Computed values

crystal, space group, method, range-separation parameter of the model dielectric function [Å⁻¹]
Zn2SeS, "I-42d, tetragonal", a fit to the RPA's screening (on r²SCAN's bands), 1.25
BaTe2O7, "P2/c, monoclinic", a fit to the RPA's screening (on r²SCAN's bands), 1.39
chalcopyrite AgGaTe2, -, a fit to the RPA's screening (on r²SCAN's bands), 1.15
ZrTiS6, Pm, a fit to the RPA's screening (on r²SCAN's bands), 1.33
P2O5, "C2, monoclinic", a fit to the RPA's screening (on r²SCAN's bands), 1.42
MgCN2, C2/m, a fit to the RPA's screening (on r²SCAN's bands), 1.35
Na2CdOF2, "I4/mmm, tetragonal", a fit to the RPA's screening (on r²SCAN's bands), 1.35
BaZrSe3, "Pnma, orthorhombic", a fit to the RPA's screening (on r²SCAN's bands), 1.24
ScIn(BO3)2, "R-3, rhombohedral", a fit to the RPA's screening (on r²SCAN's bands), 1.47
BiOF, "I-4, tetragonal", a fit to the RPA's screening (on r²SCAN's bands), 1.21
ZnSiN2, "I-42d, tetragonal", a fit to the RPA's screening (on r²SCAN's bands), 1.47
Ba2Sr3(BO3)3Cl, "C2221, orthorhombic", a fit to the RPA's screening (on r²SCAN's bands), 1.37
ZnAl2Se4, "Cmcm, orthorhombic", a fit to the RPA's screening (on r²SCAN's bands), 1.26
Si2N3H, "P63/m, hexagonal", a fit to the RPA's screening (on r²SCAN's bands), 1.31
NaSbO3, I41, a fit to the RPA's screening (on r²SCAN's bands), 1.27
YAl3O6, "C2/c, monoclinic", a fit to the RPA's screening (on r²SCAN's bands), 1.44
AlVO4-type AlPO4, "P-1, triclinic", a fit to the RPA's screening (on r²SCAN's bands), 1.47
KCN, "P63mc, hexagonal", a fit to the RPA's screening (on r²SCAN's bands), 1.25
InVO4, "Pbcn, orthorhombic", a fit to the RPA's screening (on r²SCAN's bands), 1.40
K4PbO4, "P-1, triclinic", a fit to the RPA's screening (on r²SCAN's bands), 1.27
monoclinic GaTe, "C2/m, monoclinic", a fit to the RPA's screening (on r²SCAN's bands), 1.13
SrO2, C2, a fit to the RPA's screening (on r²SCAN's bands), 1.34
pyrite-type SiN2, -, a fit to the RPA's screening (on r²SCAN's bands), 1.60
tetragonal LiErO2, -, a fit to the RPA's screening (on r²SCAN's bands), 1.37